Computed values

Compound	Space group	Case	Functional	Result	measured
HfGe3O8	Cmmm	N substituting for O (site 1 of 3), 6.25% N	PBE	net spin moment of the cell 1 μB; largest spin moment on one atom 0.330 μB	-
tetragonal Mn2As	P4/nmm, no. 129	-	PBE	lattice constant a 3.609 Å; lattice constant c 6.320 Å	a = 3.78, c = 6.25 Å (Cu2Sb type)
(11-20)-oriented ordered In0.5Ga0.5P surface	R-3m, no. 166	7.6 Å slab	PBE	mean distance to the nearest neighbour 2.455 Å; distance between the film's outermost nuclei 6.081 Å; shortest distance between two atoms 2.368 Å	-
(110)-oriented Au4V surface	I4/m, no. 87	4.5 Å slab	PBEsol	surface energy 1.33 J/m2	-